HSE06 run on Ir6SiGe (space group I-42m), ε_[001] = +2.25%, uniaxial finished: D(E) averaged from about 0.2 eV below to about 0.2 eV above EF = 0.436 states/eV per atom, E_strained − E_unstrained = 8.888 meV/atom, σ (uniaxial, tension positive) = 9.084 GPa
LDA run on GaAl2As3 (space group Immm) finished: D(E) averaged from about 0.2 eV below to about 0.2 eV above EF = 0.472 states/eV per atom
PBEsol run on BaBe2Sb2 (space group I4/mmm) finished: D(E) averaged from about 0.2 eV below to about 0.2 eV above EF = 0.104 states/eV per atom
SCAN+rVV10 run on TiPt3 (space group I4/mmm) finished: D(E) averaged from about 0.2 eV below to about 0.2 eV above EF = 0.571 states/eV per atom, average Fermi velocity = 3.699 10⁵ m/s
v2-sregTM run on kotulskite (palladium monotelluride), ε_[0001] = -0.75%, uniaxial finished: D(E) averaged from about 0.2 eV below to about 0.2 eV above EF = 0.529 states/eV per atom
HSE12 run on Ta4GeSi (space group I422) finished: D(E) averaged from about 0.2 eV below to about 0.2 eV above EF = 0.368 states/eV per atom
PBEsol run on rhombohedral LaCuO3, ε_[11-20] = +2.4%, uniaxial finished: D(E) averaged from about 0.2 eV below to about 0.2 eV above EF = 0.269 states/eV per atom, E_strained − E_unstrained = 2.309 meV/atom, σ (uniaxial, tension positive) = 3.457 GPa
optB88-vdW run on ZrGaAl2 (space group I4/mmm) finished: D(E) averaged from about 0.2 eV below to about 0.2 eV above EF = 0.321 states/eV per atom, average Fermi velocity = 6.540 10⁵ m/s
LDA run on Nb2BSb (space group P63/mmc) finished: D(E) averaged from about 0.2 eV below to about 0.2 eV above EF = 0.346 states/eV per atom
HSE06 run on Ta4NbMoC3 (space group P3m1) (remark: doubtful: the k-mesh, or the interpolation on it, may be too coarse) finished: D(E) averaged from about 0.2 eV below to about 0.2 eV above EF = 0.260 states/eV per atom
HSEsol run on Mg3Pt2PdGa3 (space group P-62m) (remark: doubtful) finished: D(E) averaged from about 0.2 eV below to about 0.2 eV above EF = 0.241 states/eV per atom
r2SCAN run on LuCuGa (space group P63/mmc) finished: D(E) averaged from about 0.2 eV below to about 0.2 eV above EF = 0.451 states/eV per atom, isotropically averaged Drude plasma energy = 5.604 eV, in-plane Drude plasma frequency = 4.507 eV, intraband plasma frequency ωp (E ∥ c) = 7.319 eV, orientation-averaged ρλ product = 11.60 10⁻¹⁶ Ω m², basal-plane ρλ = 17.75 10⁻¹⁶ Ω m²
PBEsol run on AuSn2In (space group I4/mmm) finished: D(E) averaged from about 0.2 eV below to about 0.2 eV above EF = 0.399 states/eV per atom, isotropically averaged Drude plasma energy = 8.372 eV, in-plane Drude plasma frequency = 8.241 eV, intraband plasma frequency ωp (E ∥ c) = 8.629 eV, orientation-averaged ρλ product = 9.196 10⁻¹⁶ Ω m², basal-plane ρλ = 9.385 10⁻¹⁶ Ω m²
r2SCAN run on Hf2Si (space group I4/mcm), -1.2% biaxial strain in the (001) plane finished: D(E) averaged from about 0.2 eV below to about 0.2 eV above EF = 0.372 states/eV per atom, E_strained − E_unstrained = 5.606 meV/atom, mean in-plane normal stress in the tension-positive convention = -4.025 GPa
OFR2 run on PdTeSe (space group P3m1) finished: D(E) averaged from about 0.2 eV below to about 0.2 eV above EF = 0.440 states/eV per atom, average Fermi velocity = 5.697 10⁵ m/s
r2SCAN run on CaAuAl4Ge2 (space group R-3m) finished: D(E) averaged from about 0.2 eV below to about 0.2 eV above EF = 0.158 states/eV per atom
AM05 run on InB4N4P (space group R3m) finished: D(E) averaged from about 0.2 eV below to about 0.2 eV above EF = 0.124 states/eV per atom
MS0 run on Ta3WCo2 (space group Fmm2) finished: D(E) averaged from about 0.2 eV below to about 0.2 eV above EF = 0.813 states/eV per atom
rVV10 run on VWSe3Te (space group P3m1), using the NbWSe3Te cell parameters finished: D(E) averaged from about 0.2 eV below to about 0.2 eV above EF = 0.182 states/eV per atom, spin polarization ratio near the Fermi energy = -56.38 %, max. atomic spin moment ms = 0.895 Bohr magnetons
AM05 run on fcc copper finished: D(E) averaged from about 0.2 eV below to about 0.2 eV above EF = 0.296 states/eV per atom, average Fermi velocity = 10.96 10⁵ m/s, isotropically averaged Drude plasma energy = 9.110 eV, orientation-averaged ρλ product = 6.539 10⁻¹⁶ Ω m²; vs experimental value: plasma energy = 9.04 eV (unscreened Drude value)
AM05 run on CuAuSn (space group I4/mmm) finished: D(E) averaged from about 0.2 eV below to about 0.2 eV above EF = 0.287 states/eV per atom
r2SCAN run on In2B3Sb5 (space group R3m) (remark: doubtful) finished: D(E) averaged from about 0.2 eV below to about 0.2 eV above EF = 0.397 states/eV per atom
LDA run on L21 MnFe2Si, biaxially strained by +1.6% in the (110) plane, cell otherwise fixed finished: D(E) averaged from about 0.2 eV below to about 0.2 eV above EF = 1.019 states/eV per atom, average Fermi velocity = 1.319 10⁵ m/s, spin polarization ratio near the Fermi energy = 96.44 %, max. atomic spin moment ms = 2.349 Bohr magnetons
r2SCAN run on WTlOBr4 (space group C2/m), biaxially strained by +0.8% in the (100) plane finished: D(E) averaged from about 0.2 eV below to about 0.2 eV above EF = 0.867 states/eV per atom